HSE06 run on chalcopyrite Ga0.5Al0.5N finished: theoretical E_g^dir = 4.23 eV
r2SCAN run on fluorite-type PbF2 finished: net spin moment = 0.00 μB/atom